formula	symmetry	case	method	remark	surface energy [J m⁻²]	measured
(010)-oriented orthorhombic CdHg4Se4Te surface	Imm2, #44	d_slab = 4.5 Å	PET-MAD-S 1.6+D3(BJ) (machine-learned potential)	-	0.3	-
(10-10)-oriented wurtzite InP surface	-	d_slab = 14.4 Å	PET-OMAD-S (machine-learned potential)	-	0.6	InP (F-43m): surface energy 0.86 J/m² ((110) face, fracture surface energy)
(111)-oriented antifluorite Mg2Si surface	-	d_slab = 18.3 Å	RPBE	doubtful: it includes the strain energy of another functional's geometry	0.5	-
(101)-oriented defect stannite ZnGa2S4 surface	-	d_slab = 9.3 Å	PBEsol	-	0.6	-
(110)-oriented tetragonal PtPd surface	I41/amd, #141	d_slab = 7.0 Å	PET-OMAD-S (machine-learned potential)	-	2.0	-
(010)-oriented monoclinic Al5GaSb6 surface	Cm, #8	d_slab = 13.2 Å	PET-OMat-S (machine-learned potential)	-	0.5	-
(110)-oriented tetragonal Cs2BrI surface	P4/mmm, #123	d_slab = 12.4 Å	PBE	doubtful: it includes the strain energy of another functional's geometry	0.1	-
(001)-oriented monoclinic YGaO3 surface	C2/m, #12	d_slab = 6.0 Å	PET-MAD-S 1.6 (machine-learned potential)	-	1.5	-
MnZnOTe	P3m1	(11-20) surface, 5.9 Å film	PBE	-	0.0	-
Mo2C	Pbcn	(010) surface, 12.1 Å film	optB88-vdW	doubtful: it includes the strain energy of another functional's geometry	3.2	-
(001)-oriented orthorhombic MgGeO2 surface	Pnma, #62	d_slab = 15.1 Å	PBEsol	-	0.5	-
(010)-oriented orthorhombic W3GeSi5 surface	Fmm2, #42	d_slab = 13.7 Å	optB86b-vdW	doubtful: it includes the strain energy of another functional's geometry	2.7	-